r²SCAN gives the Cu2GeS3(110) surface (Cmc2_1, #36) (film 11.1 angstroms in thickness) an E_surf of 0.43 J/m^2.